Calculated properties

Within PBE+D3(BJ), orthorhombic ordered In0.25Al0.75Sb in Pmm2 ((100) in-plane biaxial strain of -1.5%) is found to have an energy difference ΔE with respect to the unstrained lattice of 4.484 meV/atom and an average in-plane stress (tensile positive) of -1.577 GPa.

Experimentally, BaTiO3 (P4mm) has a band gap of 3.3 eV (n-type). Within LAK, BaTiO3 in Amm2 is found to have a computed energy gap of 2.62 eV.

Within SCAN, rhombohedral CaCN2 in R-3m (+2.4% [11-20] uniaxial strain, lateral dimensions fixed) is found to have a hole effective mass (harmonic mean over directions) of 0.883 m_e, an energy difference ΔE with respect to the unstrained lattice of 2.771 meV/atom and a uniaxial normal stress (compression negative) of 2.441 GPa.

TiS2 in Pca21 (on the lattice of HfS2) was studied in HSE06, where its computed minimum direct energy gap equals 1.415 eV.

monoclinic IrNi7Ge2Si6 in Pm was studied in GGA-PBE, where its length of lattice vector a equals 5.278 angstrom, its b-axis lattice constant equals 3.396 angstrom, its cell parameter along the c axis equals 11.53 angstrom, its calculated density equals 7.367 g/cm3, its mean NN distance equals 2.319 angstrom and its angle β between the conventional lattice vectors a and c equals 90.23 deg.

orthorhombic CrFe2B3 in Amm2 was studied in GGA-PBE (remark: doubtful: it includes the strain energy of another functional's geometry), where its E_form equals -0.39 eV atom⁻¹.

Within PET-OMAD-S (machine-learned potential), trigonal ordered Sn0.2Si0.8C in P3m1 (at 1.5 GPa) is found to have a volume per atom of 11.3 Å³/atom.

RuNiGe4 in R-3m (+3% biaxial strain in the (11-20) plane) was studied in GGA-PBEsol, where its volume per atom equals 16.1 Å³/atom.

Within r²SCAN, monoclinic ordered Ge0.5Sn2.5N4 in Pm (remark: doubtful) is found to have a hole effective mass (harmonic mean over directions) of 2.668 m_e.

Within MACE-MPA-0 (machine-learned potential), orthorhombic SrSn6N8 in Imm2 is found to have a volume per atom of 19.5 Å³/atom.

Within rev-vdW-DF2, monoclinic SnPtTe4 in P2/m ((010) in-plane biaxial strain of -1%) (remark: doubtful) is found to have a mean density of states in a window of roughly ±0.2 eV centred on E_F of 0.416 states/eV per atom.

Within rigid-ion Morse (force field), monoclinic ordered Zr0.25Ti0.75O2 in P2 (-1.6% uniaxial deformation along [001]) is found to have an energy difference ΔE with respect to the unstrained lattice of 2.794 meV/atom and a uniaxial normal stress (compression negative) of -5.083 GPa.